Computed values

When K2TeSe2 in Imm2 is calculated with r2SCAN, the static dielectric constant is 25.1.